Crystal & Symmetry & Case & Method & Minimum optical phonon frequency ω_min at the Γ point (imaginary modes negative) [cm-1] & Mean high-frequency relative permittivity \\
\hline
Ge₃Si₃N₈ & P6̄ & -0.5% uniaxial deformation along [0001] & GGA-PBEsol & 136.1 & 4.717 \\